Calculated properties

At the MACE-MPA-0 (machine-learned potential) level, thortveitite-type indium germanate (+3.6% shear strain between [100] and [010]) shows a ΔE vs. the undeformed cell of 2.498 meV atom⁻¹ and a shear stress of 1.636 GPa.

According to revPBE, Sc6BSnSi in P-6 has a V/N of 21 Å3/atom.

According to GGA-PBEsol, ZrMoN2 in P-3m1 has a V/N of 11 Å3/atom.

At the DFT-LDA level, Pb2TiTaO6 in P4/mmm (+0.5% uniaxial strain along [100]) shows a density of states N(E) averaged over approximately EF ± 0.2 eV of 0.295 states/eV per atom.

At the GGA-PBE level, MgCd3F8 in Immm (on the lattice of MgMn3F8) shows a calculated electronic band gap of 3.5 eV.

According to HSE06@PBE, KBiO2 in R-3m (at 7.5 GPa) has a calculated Eg (direct) of 2.852 eV.

According to SevenNet-l3i5 (machine-learned potential), BiPb2TaO6 in Amm2 (remark: without LO-TO splitting) has a highest optical phonon frequency at Γ of 786 cm⁻¹.

At the PW91 level, a sheet of SnBiSbTe4 (+3% biaxial strain in its plane) shows an electron affinity of 4.8 eV.